Computed values

## single W adatom on α-cristobalite SiO2(101) with 4.9 Si-CH3 per nm², unreacted with the surface
r²SCAN+rVV10 results
remark: this method missed its lab check; rests on an intact structure that is metastable against reacting with the surface
adatom adsorption energy vs. free atom, sign chosen so that positive means bound: 0.33 eV

## individual indium atom on otherwise adsorbate-free NiSi(010) (Pnma indexing, smallest lattice constant b), unreacted with the surface
RPBE results
remark: the same calculation in r2SCAN+rVV10 missed its lab check; the thin slab distorts; the surface is metastable, as it has a lower form
adatom adsorption energy vs. free atom, sign chosen so that positive means bound: 2.62 eV

## single Rh adatom on Si(111), with one CH3 on each top Si atom, unreacted with the surface
rev-vdW-DF2 results
remark: the same calculation in r2SCAN+rVV10 missed its lab check; may include a change of the surface itself; an atom lies within the surface
adatom adsorption energy vs. free atom, sign chosen so that positive means bound: 4.91 eV

## isolated Cu_ad on H:Ge(100)-(2×1) (one Ge–H bond per dimer atom), unreacted with the surface
DFT (PBEsol) results
remark: the same calculation in r2SCAN+rVV10 missed its lab check; an atom lies within the surface
adatom adsorption energy vs. free atom, sign chosen so that positive means bound: 2.26 eV

## a single Mn adatom on graphene, unreacted with the surface
r²SCAN+rVV10 results
remark: this method missed its lab check
adatom adsorption energy vs. free atom, sign chosen so that positive means bound: 0.41 eV

## single silver atom on the (111) face of iridium, unreacted with the surface
RPBE results
remark: the same calculation in r2SCAN+rVV10 missed its lab check
adatom adsorption energy vs. free atom, sign chosen so that positive means bound: 2.04 eV

## individual rhodium adatom on the surface of monolayer 1T-PtSe2, unreacted with the surface
HSE06+D3(BJ)//r²SCAN+rVV10 results
remark: the same calculation in r2SCAN+rVV10 missed its lab check
adatom adsorption energy vs. free atom, sign chosen so that positive means bound: 2.54 eV

## Zn/m-HfO2(-111) (single adatom, clean surface), unreacted with the surface
HSE06+D3(BJ)//r²SCAN+rVV10 results
remark: the same calculation in r2SCAN+rVV10 missed its lab check
adatom adsorption energy vs. free atom, sign chosen so that positive means bound: 0.45 eV

## single Ti adatom on Ru(0001), with a quarter layer of O in hcp hollows (2×2), including any reaction with the surface
r²SCAN+rVV10 results
remark: this method missed its lab check; it reacts with the surface, and a lower structure may well be missing; the slab's magnetism may be an artefact
adatom adsorption energy vs. free atom, sign chosen so that positive means bound: 6.29 eV

## a single Pd adatom on bare GaN(10-10), unreacted with the surface
r²SCAN+rVV10 results
remark: this method missed its lab check
adatom adsorption energy vs. free atom, sign chosen so that positive means bound: 2.95 eV

## single Ti adatom on clean GaAs(110), including any reaction with the surface
r²SCAN+rVV10 results
remark: this method missed its lab check; it reacts with the surface, and a lower structure may well be missing
adatom adsorption energy vs. free atom, sign chosen so that positive means bound: 3.69 eV

## single ruthenium atom on the (111) face of copper, unreacted with the surface
r²SCAN+rVV10 results
remark: this method missed its lab check
adatom adsorption energy vs. free atom, sign chosen so that positive means bound: 3.45 eV